DFT results

Task: estimate the optB88-vdW result for a (100) slab of Pt$_3$Ir (P4/nmm) (8.2 Å film).
Answer: average DOS within approximately ±0.2 eV of the Fermi level 1.679 states/eV per atom

Task: estimate the HSE06 result for the (100) surface of Rh2ZnIn2 (P4/mbm) (13.0 Å film).
Answer: average DOS within approximately ±0.2 eV of the Fermi level 0.348 states/eV per atom

Task: estimate the HSE06 result for a (11$\bar{2}$0) slab of Nb$_4$C$_2$SiGe (P$\bar{6}$m2) (8.0 Å film).
Answer: average DOS within approximately ±0.2 eV of the Fermi level 0.349 states/eV per atom

Task: estimate the BEEF-vdW result for a (110) slab of FeNi$_3$ (P4/mmm) (7.0 Å film).
Answer: average DOS within approximately ±0.2 eV of the Fermi level 1.262 states/eV per atom, spin polarisation near the Fermi level -70.92 % and maximum local spin moment 2.965 μ_B